DFT results

[RPBE ΔSCF on r²SCAN+rVV10 geometries] bare Mo(110), surface Mo atom (bonded to H and 10 Mo; level with the adsorbate-free surface's top heavy atom; one of 2 alike) beside reacted BuSH (split into C4H9S (on Mo) and H (on Mo)), coverage 0.89 per nm² (remark: its lab check passed, but had no case like this; other products may be lower): EB(Mo 3d5/2) (EF = 0, calibrated to one experimental line) = 227.73 eV, Mo 3d5/2 binding energy shift relative to the substrate peak = -0.17 eV